{"compound": "NbMoSe3Te", "space_group": "P3m1", "system": "-2% biaxial strain in the (0001) plane", "method": "HISS+SOC", "theoretical band gap [eV]": 0.00}